{"compound": "Ag1 In1 Te2", "space_group": "Amm2", "method": "WC", "density of states N(E) averaged over approximately E_F ± 0.4 eV [states/eV per atom]": 0.232}